{"formula": "reaction Ni(iPr-dad)2(g) + 25/2 O2(g) → Ni(s) + 12 CO2(g) + 4 HCN(g) + 13 H2(g) + H2O(g)", "case": "iPr-dad: 1,4-diisopropyl-1,4-diazabutadiene", "xc": "ωB97M(2) with measured sublimation enthalpies", "remark": "the same calculation in ωB97M-V missed its lab check", "reaction enthalpy at 298 K [eV]": -44.72}
{"formula": "H in-diffusion at the Si-terminated (011) surface of MnP-type RhSi", "case": "axes b < a < c, the most weakly bound atom of an adsorbed layer of 10.1 H atoms/nm² (8 per cell), with the others left on the surface, from its most stable site on the surface to that up to 2.15 Å deep, no tunneling", "xc": "RPBE + harmonic transition-state theory on rescaled rev-vdW-DF2 geometries and vibrations", "remark": "not checked against measurements", "log10 of the rate constant in s⁻¹ (200 °C)": 2.0, "log10 of the rate constant in s⁻¹ (300 °C)": 3.9, "log10 of the rate constant in s⁻¹ (400 °C)": 5.2}
{"formula": "Sc/W co-substituted Hf₀.₅Zr₀.₅O₂ (monoclinic, P21/c) with cation fractions of 6.25% and 3.12%, respectively", "case": "σ = 0, single SQS configuration, Zr₁₅Hf₁₄Sc₂WO₆₄", "xc": "r²SCAN+rVV10", "mean Bader charge of W [e]": 3.13}
{"formula": "amorphous In-Ga-Zn oxide (In:Ga:Zn = 2:3:1)", "case": "O atom (bonded to 3 In and 1 Zn; to 3 In without the defect; 3.28 Å from the defect) at interstitial H (charge +1; as a hydroxyl; nearest metals Ga at 2.5 Å, In at 2.6 Å, Zn at 2.7 Å, In at 2.8 Å and Ga at 2.8 Å)", "xc": "r2SCAN meta-GGA", "remark": "not checked against measurements; a learned potential made the glass; without the cell's charged background, about 0.2 eV higher per unit of positive charge; with the core hole its sign may differ", "initial-state O 1s binding-energy shift (relative to its element's mean in the defect-free film) [eV]": 0.10, "initial-state O 1s binding-energy shift (relative to the same atom without the defect) [eV]": 0.82}